DFT results

LDA gives Na2InSbI6 [R3] a calculated bandgap of 1.1 eV.

HSE06 predicts that Pb3SnS4 [R-3m] has a calculated bandgap of 0.5 eV.

PBEsol+SOC gives HfTiNbCu [P4mm] (keeping the HfTiNbAu lattice) a calculated bandgap of 0.0 eV.

vdW-DF3-opt1 predicts that Sr2PbSe3 [P-3m1] has a calculated bandgap of 1.7 eV.

vdW-DF-cx predicts that ordered AlP0.75As0.25 [R3m] has a calculated bandgap of 1.3 eV.

WC predicts that ZrGe2O6 [P-31m] ([11-20]–[0001] shear strain: +6.75%) has a calculated bandgap of 3.3 eV.

GW (G₀W₀@r²SCAN) gives Cd3Zn4O7 [R3m] a calculated bandgap of 0.7 eV.

Measurements on SiC (R3m) find a band gap of 2.86 eV (21R, exciton energy gap, at 4.2 or 6 K). GFN1-xTB (tight binding) gives 21R-SiC [R3m] a calculated bandgap of 2.2 eV.

WC predicts that ordered Cs1.5Li1.5Sb [R-3m] has a calculated bandgap of 1.0 eV.

GGA-PBEsol gives CaRhAg [Imma] a calculated bandgap of 0.0 eV.

HSE06 gives TiSiO4 [P6_3mc] a calculated bandgap of 5.9 eV.

HSE06 predicts that ordered In0.5Ga0.5AlO3 [R3m] has a calculated bandgap of 4.1 eV.